Cd3O2S (space group Cc, no. 9) | derived from AMSET without the carriers' screening of phonons (r2SCAN's bands fitted to HSE06's, with spin-orbit coupling), and from the phonons' Boltzmann equation (r2SCAN) | peak figure of merit with electrons at 600 K for the lattice scaled from 300 K: 0.119
SrIn2P2 (space group P6_3/mmc, no. 194) | derived from AMSET without the carriers' screening of phonons (r2SCAN's bands fitted to HSE06's, with spin-orbit coupling), and from the phonons' Boltzmann equation (r2SCAN) | peak figure of merit with electrons at 600 K for the lattice scaled from 300 K: 0.326